{"formula": "InGa₃Al₂N₆", "sg": "Cm", "case": "neutral point defect Va_N (next to 1 Al, 1 Ga and 2 In), 36-atom simulation cell", "xc": "PBE", "mean outward shift of the defect site's first shell of neighbours [Å]": -0.071, "largest shift of a host atom [Å]": 0.247}
{"formula": "Al₄SeS₃", "sg": "P3m1", "case": "neutral point defect Va_S (site 2 of 3), 32-atom simulation cell", "xc": "PBE+D3(BJ)", "mean outward shift of the defect site's first shell of neighbours [Å]": -0.210, "largest shift of a host atom [Å]": 0.214}
{"formula": "ditantalum silicide", "sg": "I4/mcm", "case": "neutral point defect Va_Ta, 24-atom simulation cell", "xc": "LDA", "mean outward shift of the defect site's first shell of neighbours [Å]": -0.021, "largest shift of a host atom [Å]": 0.174}
{"formula": "ScGaAl₂O₆", "sg": "R3", "case": "neutral point defect Ga_Sc, 40-atom simulation cell", "xc": "PBEsol", "mean outward shift of the defect site's first shell of neighbours [Å]": -0.065, "largest shift of a host atom [Å]": 0.094}
{"formula": "In2GaAl3N6", "sg": "Cm", "case": "neutral In vacancy (site 2 of 2), 36-atom cell", "xc": "PBEsol", "mean outward shift of the defect site's first shell of neighbours [Å]": 0.066, "largest shift of a host atom [Å]": 0.125}
{"formula": "nickel hexathiohypodiphosphate", "sg": "C2/m", "case": "neutral point defect S_P, 30-atom simulation cell", "xc": "PBE+D3(BJ)", "mean outward shift of the defect site's first shell of neighbours [Å]": 0.098, "largest shift of a host atom [Å]": 0.350}
{"formula": "L21 Ru₂FeSn", "case": "neutral point defect Fe_Sn, 32-atom simulation cell", "xc": "PBEsol", "mean outward shift of the defect site's first shell of neighbours [Å]": -0.102, "largest shift of a host atom [Å]": 0.102}
{"formula": "vacancy-ordered double perovskite Rb₂WCl₆", "case": "neutral point defect Va_Rb, 36-atom simulation cell", "xc": "r2SCAN", "mean outward shift of the defect site's first shell of neighbours [Å]": 0.011, "largest shift of a host atom [Å]": 0.044}
{"formula": "CdZnTe₂", "sg": "R3m", "case": "neutral point defect Va_Te (next to 1 Cd and 3 Zn), 28-atom simulation cell", "xc": "r2SCAN", "mean outward shift of the defect site's first shell of neighbours [Å]": -0.002, "largest shift of a host atom [Å]": 1.415}
{"formula": "HfSnO₄", "sg": "Cmmm", "case": "neutral point defect Va_Sn, in-plane biaxial strain of +3%, (001)-oriented ({001} in the tetragonal setting), supercell size 24 atoms", "xc": "PBEsol", "mean outward shift of the defect site's first shell of neighbours [Å]": 0.222, "largest shift of a host atom [Å]": 0.525}
{"formula": "barium metastannate", "sg": "Cmmm", "case": "neutral point defect Va_O (site 2 of 2), 30-atom supercell at -1.2% (110) epitaxial strain", "xc": "PBE", "mean outward shift of the defect site's first shell of neighbours [Å]": -0.084, "largest shift of a host atom [Å]": 0.164}
{"formula": "YScSiO₅", "sg": "C2", "case": "neutral point defect Va_O (site 9 of 10), 32-atom simulation cell", "xc": "r2SCAN", "mean outward shift of the defect site's first shell of neighbours [Å]": -0.197, "largest shift of a host atom [Å]": 0.198}
{"formula": "MoVS2Te2", "sg": "P3m1", "case": "neutral V-on-Mo antisite, 24-atom cell", "xc": "PBE+D3(BJ)", "mean outward shift of the defect site's first shell of neighbours [Å]": -0.049, "largest shift of a host atom [Å]": 0.057}
{"formula": "C15 ZrZn₂", "case": "neutral point defect Zn_Zr, 24-atom simulation cell", "xc": "r2SCAN", "mean outward shift of the defect site's first shell of neighbours [Å]": 0.003, "largest shift of a host atom [Å]": 0.141}
{"formula": "SnGeSTe", "sg": "R3m", "case": "neutral point defect Va_Te, 28-atom simulation cell", "xc": "PBEsol", "mean outward shift of the defect site's first shell of neighbours [Å]": -0.054, "largest shift of a host atom [Å]": 0.594}
{"formula": "Ca₃Al₂Ge₂", "sg": "Immm", "case": "neutral point defect Va_Ca (7-fold site), 35-atom simulation cell", "xc": "PBE", "mean outward shift of the defect site's first shell of neighbours [Å]": -0.049, "largest shift of a host atom [Å]": 0.429}